crystal & symmetry & theory & remark & formation energy [eV per atom] \\
\hline
rhombohedral Ge1 Pt4 Si3 & R3m & PBE & - & -0.48 \\
CdCrTe2 & R3m & LDA & - & 0.14 \\
Ca3HgCu2O6 & P2/m & LDA & - & -2.03 \\
rhombohedral Al1 N3 Y2 & R3 & LDA & doubtful: it includes the strain energy of another functional's geometry & -1.87 \\
monoclinic Be3 Cd5 Te8 & Cm & PBE & - & -0.36 \\
monoclinic Hf1 Pd1 S4 & P2/m & r2SCAN+rVV10 & - & -1.03 \\
CdMgTe2 & P3m1 & r2SCAN & doubtful: it includes the strain energy of another functional's geometry & -0.81 \\
monoclinic Na2 Ni2 O3 & P2$_{1}$/c & PBE+U & - & -1.28 \\
CoIr & P-3m1 & PBEsol & - & 0.07 \\
Au2Ga2SeTe3 & Fmm2 & PBEsol & - & 0.03 \\
monoclinic Au2 Co1 Dy2 Tb1 & P2$_{1}$/m & PBE & - & -0.62 \\
monoclinic Ga5 In1 P6 & Cm & PET-OMat-S (machine-learned potential) & - & -0.37 \\
trigonal Ga1 In2 P2 Sb1 & P3m1 & PBEsol & - & -0.18 \\
orthorhombic Al4 Co1 Ni1 Pt2 & Amm2 & PBEsol & - & -0.78 \\
monoclinic C4 Cr3 Nb1 Ta4 & Pm & MACE-MPA-0 (machine-learned potential) & - & -0.37 \\
Ge2HfZrO6 & P4/mmm & PBEsol & - & -2.18 \\
Ag3CuI4 & R-3m & LDA & - & -0.34 \\
tetragonal Hf2 O9 Sr3 Ta1 & P4/mmm & MACE-MPA-0 (machine-learned potential) & - & -3.36 \\
trigonal Cu1 In1 Sn1 & P3m1 & SevenNet-l3i5 (machine-learned potential) & - & 0.11 \\
TaNbS3Se & P3m1 & r2SCAN+D3(BJ) & - & -1.19 \\
Ti2CrN3 & P-3m1 & PBEsol & - & -1.49 \\
cubic Ba2 O6 Ti1 Zr1 & Fm-3m & r2SCAN & doubtful: it includes the strain energy of another functional's geometry & -3.52 \\
SrGd2Rh8B6 & Fmmm & PBE+U & - & -0.64 \\
PbZn3SeSTe2 & Cm & PBEsol & - & -0.41 \\
hexagonal Ge3 Sc10 Si3 & P-62m & MACE-MPA-0 (machine-learned potential) & - & -0.81 \\
trigonal Ag1 Al1 Sb2 Te5 & P3m1 & LDA & doubtful: it includes the strain energy of another functional's geometry & -0.13 \\
rhombohedral As4 In5 P1 & R3m & r2SCAN & - & -0.38 \\
Sn4SeSTe2 & P2/m & r2SCAN & doubtful: it includes the strain energy of another functional's geometry & -0.31 \\
hexagonal Al1 Ga1 In2 S6 & P-6m2 & r2SCAN+D3(BJ) & doubtful: it includes the strain energy of another functional's geometry & -0.87 \\
TiVSi4 & Amm2 & PBEsol & - & -0.52 \\
orthorhombic Mn1 Nb1 O8 Ta2 & Imm2 & PBEsol & not the ground state & -2.55 \\
tetragonal Cd5 S3 Se2 & I-4m2 & LDA & - & -0.61 \\